First-principles data

LDA predicts that La2GaFeO6 (space group R-3, #148) (remark: not the ground state; doubtful: it includes the strain energy of another functional's geometry) has a ΔH_f of -2.81 eV/atom.

LDA gives Ga2AlP2As (space group Cm, #8) a ΔH_f of -0.45 eV/atom.

PBEsol+D3 gives CsRb2SbF6 (space group R3, #146) a ΔH_f of -2.88 eV/atom.

MS2 gives Ni2In2Ge (space group P-3m1) (remark: doubtful: it includes the strain energy of another functional's geometry) a ΔH_f of -0.19 eV/atom.